ditantalum carbide [No. 164], Fe replacing C by PBEsol on r2SCAN geometries → μ(Fe) 0 μB
MoC [P-6m2], Fe migration by the vacancy mechanism, on Mo's site, paired with a vacancy of Mo by PBEsol on r2SCAN geometries → magnetic moment of the iron atom in the minimum-energy configuration 0 μB